{"compound": "K4BaH6", "space_group": "Cmcm", "method": "r2SCAN shifted to the HSE06 gap", "onset of direct absorption at 1 per μm [eV]": 3.93, "calculated onset above band gap [eV]": 0.05, "onset of direct absorption at 10 per μm [eV]": 4.66, "direct absorption at 589 nm [per μm]": 0.00, "efficiency of an ideal solar cell 0.5 μm thick by direct absorption [%]": 0.1}
{"compound": "Na3CoMn3S8", "space_group": "R-3m", "method": "r2SCAN", "mean Bader basin volume (Na) [Å³]": 9.3, "mean Bader basin volume (Co) [Å³]": 9.3, "mean Bader basin volume (Mn) [Å³]": 9.7, "mean Bader basin volume (S) [Å³]": 26.5}
{"compound": "ZrMnB4", "space_group": "Pbam", "method": "r2SCAN", "log moment slope with log volume": 3.65, "hydrostatic bulk modulus [GPa]": 225}
{"compound": "ScPdPtAu", "space_group": "I-4m2", "method": "r2SCAN", "electrons per atom (filled shells, Sc 3d)": 1.8, "band centre from the Fermi level (filled shells, Sc 3d) [eV]": -2.80, "electrons per atom (filled shells, Pd 4d)": 9.3, "band centre from the Fermi level (filled shells, Pd 4d) [eV]": -2.81, "electrons per atom (filled shells, Pt 5d)": 9.1, "band centre from the Fermi level (filled shells, Pt 5d) [eV]": -2.92}
{"compound": "La3FeAlS7", "space_group": "P63", "method": "r2SCAN", "electron mass (along c) [m_e]": 2.5}
{"compound": "Mg2Pt4B", "space_group": "Cmmm", "method": "r2SCAN", "remark": "elastically unstable", "density [g/cm³]": 13.4}
{"compound": "Hf3Si", "space_group": "Pm-3m", "method": "r2SCAN", "interband ε2 (0.5 eV)": 64, "interband ε2 (0.75 eV)": 53, "interband ε2 (1 eV)": 43, "interband ε2 (1.25 eV)": 35, "interband ε2 (1.5 eV)": 33, "interband ε2 (2 eV)": 27}
{"compound": "La4CuSn8", "space_group": "Pmm2", "method": "r2SCAN", "electrons per atom (filled shells, Sn 5s)": 1.4, "band centre from the Fermi level (filled shells, Sn 5s) [eV]": -7.00, "electrons per atom (filled shells, Sn 5p)": 2.7, "band centre from the Fermi level (filled shells, Sn 5p) [eV]": -2.13}
{"compound": "CoReF6", "space_group": "R-3", "method": "r2SCAN+U", "energy above hull [meV/atom]": 0.0, "density [g/cm³]": 5.75, "formation energy with spin-orbit coupling [eV/atom]": -2.345}
{"compound": "Y2MoCrC3", "space_group": "Cm", "method": "r2SCAN", "quadrupole coupling size (Cr) [MHz]": 4.74, "highest NQR line (Cr) [MHz]": 2.51}
{"compound": "AgSn2Se4", "space_group": "I-4", "method": "r2SCAN+rVV10", "reflectance (450 nm) [%]": 34, "reflectance (550 nm) [%]": 35, "reflectance (633 nm) [%]": 28, "reflectance (650 nm) [%]": 29}
{"compound": "CsAsS", "space_group": "C2/m", "method": "r2SCAN+rVV10", "field gradient Vzz (Cs) [×10²¹ V/m²]": -9.71, "field gradient's asymmetry (Cs)": 0.67, "quadrupole coupling size (Cs) [MHz]": 0.805, "highest NQR line (Cs) [MHz]": 0.164, "field gradient Vzz (As) [×10²¹ V/m²]": -15.6, "field gradient's asymmetry (As)": 0.27}
{"compound": "Y5Pd6", "space_group": "Cmmm", "method": "r2SCAN", "reflectance (450 nm) [%]": 49, "reflectance (550 nm) [%]": 46, "reflectance (633 nm) [%]": 52, "reflectance (650 nm) [%]": 52}
{"compound": "SrMn2O6", "space_group": "P-31m", "method": "r2SCAN+U", "site moments (Mn) [μB]": 2.31, "site moments (O) [μB]": -0.20}
{"compound": "Ca3Ni6Sn5", "space_group": "Immm", "method": "r2SCAN", "elastic constant (C11) [GPa]": 175, "elastic constant (C12) [GPa]": 60.9, "elastic constant (C13) [GPa]": 67.4, "elastic constant (C22) [GPa]": 90.2, "elastic constant (C23) [GPa]": 56.7, "elastic constant (C33) [GPa]": 133}
{"compound": "Ti12SnBi3", "space_group": "Pmmm", "method": "r2SCAN", "mean Bader basin volume (Ti) [Å³]": 14.9, "mean Bader basin volume (Sn) [Å³]": 28.9, "mean Bader basin volume (Bi) [Å³]": 30.1}